## Ca2InAl (P4/mmm)
r2SCAN results
field gradient Vzz (Ca): 0.01 ×10²¹ V/m²
field gradient Vzz (In): 0.29 ×10²¹ V/m²
field gradient's asymmetry (In): 0.00
quadrupole coupling size (In): 5.37 MHz
highest NQR line (In): 0.895 MHz
field gradient Vzz (Al): -0.05 ×10²¹ V/m²

## monoclinic Ba6TeSe3Cl2 (No. 12)
r2SCAN+rVV10 results
electrons per atom (filled shells, Se 4p): 5.4
band centre from the Fermi level (filled shells, Se 4p): -3.90 eV
electrons per atom (filled shells, Cl 3p): 5.8
band centre from the Fermi level (filled shells, Cl 3p): -6.59 eV

## monoclinic Y3Pt2Ge4 (No. 12)
r2SCAN results
nearest neighbours (Pt–Ge): 2.41 Å
nearest neighbours (Y–Pt): 3.09 Å
nearest neighbours (Y–Ge): 3.10 Å

## monoclinic C20H14S2 (No. 14)
r2SCAN+rVV10 results
energy above hull: 134 meV/atom
cohesive energy: 5.35 eV/atom
density: 1.51 g/cm³